Calculated properties

compound, space group, case, theory, remark, result
monoclinic Co4Fe5Ni, P2/m, -, PBEsol, -, density of electronic states g(E) within roughly 0.2 eV on either side of the Fermi level 0.661 states/eV per atom; spin polarisation in the vicinity of the Fermi level -56.00 %; maximum spin magnetic moment on a single atom 2.689 μB
hexagonal W2GaC, P63/mmc, -, optB88-vdW, -, density of electronic states g(E) within roughly 0.2 eV on either side of the Fermi level 0.531 states/eV per atom
tetragonal Ba2FeTaO6 (barium iron tantalate), P4/mmm, "P4/mmm chemical order, 67% hetero-pairs", PBEsol, not the ground state, density of electronic states g(E) within roughly 0.4 eV on either side of the Fermi level 0.218 states/eV per atom; spin polarisation in the vicinity of the Fermi level -52.36 %; maximum spin magnetic moment on a single atom 3.564 μB; energy difference ΔE with respect to the P4/mmm arrangement having 33% dissimilar-atom pairs 4.244 meV atom⁻¹
orthorhombic ZrPdSi, Pnma, "(001) biaxial strain, ε∥ = +4.5%, ε⊥ = 0", r²SCAN, -, mean nearest-neighbor separation 2.649 Å; shortest Zr–neighbor distance in the first coordination shell 2.846 Å; maximum distance from Zr to its first-shell neighbors 3.607 Å
tetragonal Zr4RhCo, I422, -, r²SCAN, -, volume 19 Å3/atom
monoclinic ZrMoSn2S8, C2/m, -, r²SCAN, -, volume 23 Å3/atom
hexagonal Ba2TlPCl2, P-6m2, "-2.25% [1-100] uniaxial strain, lateral dimensions fixed", GW (G0W0 from LDA), -, calculated band gap Eg 1.4 eV
Fe4Ti3Si, Im-3m, -, MACE-MPA-0 (machine-learned potential), -, formation energy from the elements -0.5 eV/atom